1. a-HfO2 (6.7 OH/nm²), reaction MoCp2H2 → MoH(C5H5)2* + H* (MoCp2H2 = bis(cyclopentadienyl)dihydridomolybdenum), 1.19 nm² cell: rev-vdW-DF2//r²SCAN+rVV10 (remark: r2SCAN+rVV10 missed its lab check on barriers; from a constrained structure, not a true saddle; one patch of a glass that a learned potential made) ΔE‡ (from the adsorbed state) 2.52 eV, transition-state energy referenced to the reactants at infinite separation 1.42 eV
2. methylated amorphous SiO2 (a model of SiOCH), with 2.8 Si-CH3 and 1.4 OH per nm², reaction O-H* + Ir(acac)3 → O-Ir(acac)2* + Hacac (Ir(acac)3 = tris(acetylacetonato)iridium) at a full inhibitor layer of (dimethylamino)trimethylsilane (bound by SiMe3(NMe2) + H* → SiC3H9* + C2H7N; 0.7 per nm²), 1.45 nm² cell, gas at 10 Pa: transition-state theory on optB88-vdW//r²SCAN+rVV10 (remark: not checked against measurements; one patch of a glass that a learned potential made; the slab may have a lower form; with estimated vibrations) log10 of the rate coefficient for desorption of the gaseous product in s⁻¹ at 250 °C 2.4, log10 of the reaction probability at 250 °C -22.2
3. native oxide of tungsten, modeled as amorphous WO3 with 4.1 OH per nm², reaction C5H13O2Si* + H2O → C5H14O3Si + H* at a full inhibitor layer of trimethoxy(propyl)silane (bound by Si(nPr)(OMe)3 + H* → SiC5H13O2* + CH4O; 2.0 per nm²), 1.46 nm² cell: r²SCAN+rVV10 (remark: one patch of a glass that a learned potential made) length of the new H-O bond in the product 0.98 angstrom
4. (0001)-oriented hexagonal La2O3 with a hydroxyl-terminated surface carrying 10.0 OH sites per nm², reaction Ru(tmm)(CO)3 → Ru(tmm)(CO)2* + CO (Ru(tmm)(CO)3 = tricarbonyl(trimethylenemethane)ruthenium), 1.20 nm² cell, gas at 10 Pa: transition-state theory on rev-vdW-DF2//r²SCAN+rVV10 (remark: this method missed its lab check on sticking probabilities; a lower path may exist; includes a rearrangement of the surface; other bonds change too; the slab has a lower form; the surface has many forms, and lower ones may exist; with estimated vibrations) log10(r_net / s⁻¹) per site at 150 °C, competing reactions neglected -14.0, log10(r_net / s⁻¹) per site at 250 °C, competing reactions neglected -11.6, log10(r_net / s⁻¹) per site at 350 °C, competing reactions neglected -9.9, log10(r_net / s⁻¹) per site at 450 °C, competing reactions neglected -8.7
5. clean Ru(0001) surface, reaction CoCp2 → Co(C5H5)* + C5H5* (CoCp2 = bis(cyclopentadienyl)cobalt) at a full inhibitor layer of acetic acid (bound by AcOH → C2H3O2* + ½ H2; 7.6 per nm²), 1.57 nm² cell, gas at 10 Pa: transition-state theory on optB88-vdW//r²SCAN+rVV10 (remark: not checked against measurements; an inhibitor lifts off the surface, over an unknown barrier; from a constrained structure, not a true saddle; includes a rearrangement of the surface; the inhibitors move aside, over an unknown barrier; with estimated vibrations) log10 of the first-order rate constant for reaction of the adsorbed species, in s⁻¹, at 250 °C -34.5
6. a-Al2O3 (7.2 OH/nm²), reaction [C6H6N]* + InMe3 → Me* + [C6H6N]InMe2 (InMe3 = trimethylindium) at a full inhibitor layer of aniline (bound by aniline + OH* → C6H6N* + H2O; 4.5 per nm²), 1.11 nm² cell, gas at 10 Pa: transition-state theory on HSE06-D3(BJ)//r²SCAN+rVV10 (remark: not checked against measurements; one patch of a glass that a learned potential made; the slab has a lower form; with estimated vibrations) log10 of the first-order rate constant for reaction of the adsorbed species, in s⁻¹, at 250 °C -11.9
7. clean Cu(111) surface, reaction RuO4 → RuO3* + O* at a full inhibitor layer of 1-octanethiol (bound by OctSH → C8H17S* + ½ H2; 6.1 per nm²), 1.48 nm² cell, gas at 10 Pa: transition-state theory on optB88-vdW//r²SCAN+rVV10 (remark: not checked against measurements; from a constrained structure, not a true saddle; the top may be a constrained point on the way into the layer; with estimated vibrations) log10(r_net / s⁻¹) per site at 150 °C, competing reactions neglected -18.7, log10(r_net / s⁻¹) per site at 250 °C, competing reactions neglected -15.1, log10(r_net / s⁻¹) per site at 350 °C, competing reactions neglected -12.5
8. clean TiN(100) surface, MoO2Cl2 adsorbed on a full inhibitor layer of p-toluidine (bound by toluidine → C7H8N* + ½ H2; 5.6 per nm²), less one molecule per cell,, 1.78 nm² cell, gas at 10 Pa: transition-state theory on r²SCAN+rVV10 (remark: not checked against measurements; it binds more strongly between the inhibitors; with estimated vibrations) log10 of the equilibrium fractional coverage by the intact molecule at 400 °C, ignoring reactions -9.0